DFT results

crystal  system  theory  remark  result
bare amorphous InGaZnO4  F atom (bonded to Zn and In of the surface) of reacted NF3 (split into NO (with O from the slab, on O), F (on In and Zn) and 2 × F (on Ga)), coverage 0.86 per nm²  HSE06 ΔSCF on r2SCAN+rVV10 geometries  not checked against measurements; one small patch, and a learned potential made the glass; other products may be lower  F 1s binding energy shift relative to F bonded to N in gas-phase NF3 -3.97 eV
α-cristobalite-type SiO2(101) with 4.9 CH3/nm² attached to surface silicon atoms  F atom (in F5W; bonded to W; one of 5 alike) of reacted WF6 (split into CH3F5W (with CH3 from the slab, with no bond to the surface) and F (on Si)), coverage 0.61 per nm²  r2SCAN ΔSCF on r2SCAN+rVV10 geometries  not checked against measurements; other products may be lower  F 1s binding energy shift relative to F bonded to W in gas-phase WF6 -2.10 eV; initial-state component of the F 1s binding energy shift with respect to F bound to W in gaseous WF6 -1.28 eV; final-state effect on the F 1s core-electron binding energy shift from F bonded to W in gaseous WF6 -0.82 eV
a-Al2O3 with F coverage of 7.2 nm⁻²  F atom (bonded to B, and to Al of the surface; one of 2 alike) of intact adsorbed BF3, coverage 0.90 per nm²  r2SCAN ΔSCF on r2SCAN+rVV10 geometries  not checked against measurements; one small patch, and a learned potential made the glass; the surface is metastable, as it has a lower form; a bond of the surface opens  F 1s binding energy shift relative to F bonded to B in gas-phase BF3 -1.29 eV; initial-state component of the F 1s binding energy shift with respect to F bound to B in gaseous BF3 0.52 eV; final-state effect on the F 1s core-electron binding energy shift from F bonded to B in gaseous BF3 -1.81 eV
amorphous HfO2 with 6.7 OH per nm²  F atom (bonded to Mo; one of 5 alike) of intact adsorbed MoF6, coverage 0.84 per nm²  HSE06 ΔSCF on r2SCAN+rVV10 geometries  not checked against measurements; one small patch, and a learned potential made the glass; partly dissociated, with a bond stretched by over 18%; a bond of the surface opens  F 1s binding energy shift relative to F bonded to Mo in gas-phase MoF6 -3.81 eV
bare Si(100) in the p(2×2) buckled-dimer reconstruction  F atom (bonded to Si; one of 2 alike) of intact adsorbed SiF2, coverage 0.85 per nm²  HSE06 ΔSCF on r2SCAN+rVV10 geometries  not checked against measurements  F 1s binding energy shift relative to F bonded to Si in gas-phase SiF2 -2.21 eV
bare Ru(0001) slab  F atom (bonded to 3 Ru of the surface; one of 3 alike) of reacted ClF3 (split into Cl (on Ru) and 3 × F (on Ru)), coverage 0.99 per nm²  PBEsol ΔSCF on r2SCAN+rVV10 geometries  not checked against measurements; other products may be lower  F 1s binding energy shift relative to the average over inequivalent F atoms bonded to Cl in gas-phase ClF3, with the adsorbate-free surface's work function added -4.66 eV
bare Mo(110) slab  F atom (bonded to W) of intact adsorbed WF6, coverage 0.89 per nm²  RPBE ΔSCF on r2SCAN+rVV10 geometries  not checked against measurements; partly dissociated, with a bond stretched by over 18%; at best metastable, as a reacted form is lower  ΔBE(F 1s) vs. F bonded to W in WF6(g) (adsorbate-free surface work function Φ added) -5.17 eV